Calculated properties

Formula  Symmetry  Theory  ΔEf [eV/atom]  expt.
VN  P6_3/mmc  GGA-PBE  -1.08  VN (Fm-3m): formation enthalpy = -217.1 kJ/mol (298.15 K)
Ag3Zn3InSn  Pm  GGA-PBEsol  0.03  -